DFT results

r²SCAN gives a small electron polaron in potassium orthostannate (P-1, #2) (remark: no self-trapped carrier was found) a polaron stabilization energy of 0.00 eV.
r2SCAN+rVV10 gives a small electron polaron in Hg2PBrCl (C2/m, #12) (remark: no self-trapped carrier was found) a polaron stabilization energy of 0.00 eV.
r²SCAN gives a self-trapped electron in BaCu2SnS4 (P3121) (remark: no self-trapped carrier was found) a polaron stabilization energy of 0.00 eV.
r2SCAN+rVV10 predicts that a self-trapped hole (STH) in Te4O9 (R-3, #148) has a polaron stabilization energy of 0.37 eV, a level energy relative to the VBM (E − E_VBM) of 1.13 eV and a lattice distortion energy of 0.76 eV.
r²SCAN gives a small electron polaron in BiSnSbO6 (P-31c, #163) (remark: no self-trapped carrier was found) a polaron stabilization energy of 0.00 eV.
r2SCAN+rVV10 gives a self-trapped electron in Rb2SeI2Cl4 (I4/m) a polaron stabilization energy of 0.26 eV, an energy level below the conduction band minimum of 1.27 eV and a lattice distortion energy of 1.01 eV.
r²SCAN predicts that a self-trapped hole (STH) in calcium thiosilicate (Pnma, #62) has a polaron stabilization energy of 0.21 eV, a level energy relative to the VBM (E − E_VBM) of 0.89 eV and a lattice distortion energy of 0.68 eV.
r²SCAN gives a self-trapped hole (STH) in PbUO2(SeO3)2 (Pmc2_1, #26) a polaron stabilization energy of 0.52 eV, a level energy relative to the VBM (E − E_VBM) of 1.26 eV, a lattice distortion energy of 0.74 eV and a migration barrier of 0.08 eV.
r²SCAN gives a self-trapped hole (STH) in Dion–Jacobson CsBa2Ta3O10 a polaron stabilization energy of 0.51 eV, a level energy relative to the VBM (E − E_VBM) of 2.09 eV, a lattice distortion energy of 1.58 eV and a migration barrier of 0.22 eV.
r²SCAN predicts that a self-trapped electron in K3MnCrO8 (R3m) has a polaron stabilization energy of 0.61 eV, an energy level below the conduction band minimum of 1.24 eV and a lattice distortion energy of 0.63 eV.
r2SCAN+rVV10 gives a small electron polaron in Ba2OSe (Pmn2_1, #31) (remark: no self-trapped carrier was found) a polaron stabilization energy of 0.00 eV.
r2SCAN+rVV10 gives a self-trapped hole in AlPS4 (P-42c) (remark: no self-trapped carrier was found) a polaron stabilization energy of 0.00 eV.